DFT results

r2SCAN run on amorphous InGaZnO4 quenched at 270 K/ps, O vacancy with one H 3.7 Å away (charge 0; as H on metal; the missing O was bonded to 2 In and 1 Ga; the metals nearest to the vacant site are In at 2.0 Å, Zn at 2.2 Å, Zn at 2.6 Å, Zn at 2.7 Å and Ga at 2.9 Å) (remark: not checked against measurements; a learned potential made the glass; it may ionize in a larger cell) finished: RMS field spread σB of the whole In, Ga and H EPR hyperfine pattern about its center of gravity = 613.4 mT, rms width of the whole ESR spectrum from In, Ga and H hyperfine coupling with the dominant nucleus omitted = 15.2 mT, fractional spin participation ratio in a supercell of approximately 170 atoms = 0.031
HSE06 on r2SCAN geometries run on amorphous Ga-Zn oxide (Ga:Zn = 2:1), O vacancy (charge +1; the missing O was bonded to 2 Ga and 1 Zn; nearest metals Ga at 1.8 Å, Zn at 1.9 Å, Ga at 2.2 Å, Ga at 2.7 Å and Zn at 3.3 Å) (remark: not checked against measurements; a learned potential made the glass; this form is never the stable one in HSE06) finished: RMS field spread σB of the whole In, Ga and H EPR hyperfine pattern about its center of gravity = 90.1 mT, rms width of the whole ESR spectrum from In, Ga and H hyperfine coupling with the dominant nucleus omitted = 4.6 mT, fractional spin participation ratio in a supercell of approximately 170 atoms = 0.032